Calculated properties

Task: estimate the r²SCAN on HSE06 geometries result for a silicon self-interstitial in alpha-quartz SiO2 (charge +3, spin 1/2, about C1 symmetry, nucleus: O with 3 Si at 1.71 to 1.77 Å, 1.77 Å from the atom with the most spin) (remark: this charge is never the stable one; in a test radical the isotropic part was over 25% off the all-electron value).
Answer: isotropic ¹⁷O hyperfine coupling a -80.6 MHz and axial ¹⁷O hyperfine coupling b (A∥ = a + 2b) -10.3 MHz

Q: What does HSE give for interstitial Ta in monoclinic HfO2 in P21/c (charge +2, spin 1/2, about C1 symmetry, nucleus: O with 1 Ta at 2.10 Å and 3 Hf at 2.13 to 2.21 Å, 2.1 Å from the atom with the most spin)?
A: The isotropic ¹⁷O hyperfine coupling a is -0.81 MHz, the axial ¹⁷O hyperfine coupling b (A∥ = a + 2b) is -5.43 MHz, the quadrupole coupling eQVzz/h of ¹⁷O is 2.04 MHz, the field-gradient asymmetry η is 0.85, the net spin on the atom (in its Voronoi cell) is 0.052 electrons and the net p spin on the atom (in its PAW sphere) is 0.011 electrons.

Q: What does r²SCAN on HSE06 geometries give for an oxygen-site vacancy next to a silicon-site vacancy in Si2N2O in Cmc21 (charge -3, spin 1/2, about C1 symmetry, nucleus: O with 2 Si at 1.63 Å, 4.28 Å from the atom with the most spin) (remark: in a test radical the isotropic part was over 25% off the all-electron value)?
A: The isotropic ¹⁷O hyperfine coupling a is -4.54 MHz and the axial ¹⁷O hyperfine coupling b (A∥ = a + 2b) is -0.79 MHz.

Q: What does HSE give for an indium-on-zinc substitution next to a zinc-site vacancy in ZnO (charge +1, spin 1, about Cs symmetry, nucleus: O with 4 Zn at 1.96 to 1.98 Å, 3.02 Å from the atom with the most spin, mean of 2 alike)?
A: The isotropic ¹⁷O hyperfine coupling a is -1.90 MHz, the axial ¹⁷O hyperfine coupling b (A∥ = a + 2b) is -2.76 MHz, the quadrupole coupling eQVzz/h of ¹⁷O is -0.56 MHz, the field-gradient asymmetry η is 0.31, the net spin on the atom (in its Voronoi cell) is 0.029 electrons and the net s spin on the atom (in its PAW sphere) is 0.001 electrons.

Q: What does DD-PBE0 on HSE06 geometries give for interstitial N in monoclinic ZrO2 in P21/c (charge 0, spin 1/2, about C1 symmetry, nucleus: O with 3 Zr at 2.05 to 2.13 Å, 3.68 Å from the atom with the most spin) (remark: this charge is never the stable one)?
A: The isotropic ¹⁷O hyperfine coupling a is -2.57 MHz, the axial ¹⁷O hyperfine coupling b (A∥ = a + 2b) is -1.66 MHz, the quadrupole coupling eQVzz/h of ¹⁷O is -0.93 MHz and the net spin on the atom (in its Voronoi cell) is 0.009 electrons.

Q: What does HSE give for a nitrogen-on-oxygen substitution next to hydrogen in an interstitial position in alpha-Al2O3 in R-3c (charge -1, spin 1/2, about C1 symmetry, nucleus: O with 4 Al at 1.86 to 1.97 Å and 1 H at 2.02 Å, 2.02 Å from the atom with the most spin) (remark: this charge is never the stable one)?
A: The isotropic ¹⁷O hyperfine coupling a is -41.5 MHz, the axial ¹⁷O hyperfine coupling b (A∥ = a + 2b) is -9.35 MHz, the quadrupole coupling eQVzz/h of ¹⁷O is 2.24 MHz, the field-gradient asymmetry η is 0.50, the net spin on the atom (in its Voronoi cell) is 0.051 electrons and the net s spin on the atom (in its PAW sphere) is 0.005 electrons.

Task: estimate the r²SCAN on HSE06 geometries result for Al on Hf's site in HfZrO4 in Pc (polar orthorhombic phase, Hf and Zr in alternate (001) planes, charge 0, spin 1/2, about C1 symmetry, nucleus: O with 1 Al at 1.97 Å, 1 Zr at 2.40 Å and 1 Hf at 2.44 Å, with the most spin) (remark: a lower, rearranged state exists; in a test radical the isotropic part was over 25% off the all-electron value).
Answer: isotropic ¹⁷O hyperfine coupling a -93.8 MHz and axial ¹⁷O hyperfine coupling b (A∥ = a + 2b) -113 MHz

Q: What does r²SCAN on HSE06 geometries give for a carbon-on-oxygen substitution next to a fluorine-on-oxygen substitution in monoclinic Ga2O3 (charge 0, spin 1/2, on the O site with 3 Ga at a mean 1.91 Å and the O site with 3 Ga at a mean 1.87 Å, about C1 symmetry, nucleus: O with 3 Ga at 1.84 to 1.95 Å, 2.81 Å from the atom with the most spin) (remark: this charge is never the stable one; in a test radical the isotropic part was over 25% off the all-electron value)?
A: The isotropic ¹⁷O hyperfine coupling a is -29.0 MHz and the axial ¹⁷O hyperfine coupling b (A∥ = a + 2b) is -6.98 MHz.

Task: estimate the DD-PBE0 on HSE06 geometries result for N on O's site in anatase TiO2 in I41/amd (charge 0, spin 1/2, about C2v symmetry, nucleus: O with 3 Ti at 1.93 to 1.99 Å, 2.75 Å from the atom with the most spin, mean of 4 alike) (remark: this charge is never the stable one).
Answer: isotropic ¹⁷O hyperfine coupling a -9.50 MHz, axial ¹⁷O hyperfine coupling b (A∥ = a + 2b) -6.18 MHz, quadrupole coupling eQVzz/h of ¹⁷O -0.93 MHz and net spin on the atom (in its Voronoi cell) 0.037 electrons

Q: What does DD-PBE0 on HSE06 geometries give for Ir on Ga's site in InGaZnO4 in P2/m (Ga and Zn ordered in rows, charge +1, spin 1/2, about Cs symmetry, nucleus: O with 1 Ga at 1.89 Å, 1 Ir at 1.94 Å and 1 Zn at 2.06 Å, 1.94 Å from the atom with the most spin, mean of 2 alike)?
A: The isotropic ¹⁷O hyperfine coupling a is -45.0 MHz, the axial ¹⁷O hyperfine coupling b (A∥ = a + 2b) is -14.7 MHz, the quadrupole coupling eQVzz/h of ¹⁷O is 7.93 MHz and the net spin on the atom (in its Voronoi cell) is 0.086 electrons.

Task: estimate the PBEsol on HSE06 geometries result for a copper-on-indium substitution in bixbyite In2O3 in Ia-3 (charge 0, spin 1, on the In site with 6 O at a mean 2.18 Å, about S6 symmetry, nucleus: O with 4 In at 2.14 to 2.21 Å, 4.52 Å from the atom with the most spin, mean of 6 alike).
Answer: isotropic ¹⁷O hyperfine coupling a -0.78 MHz, axial ¹⁷O hyperfine coupling b (A∥ = a + 2b) -1.13 MHz, quadrupole coupling eQVzz/h of ¹⁷O 1.20 MHz and net spin on the atom (in its Voronoi cell) 0.013 electrons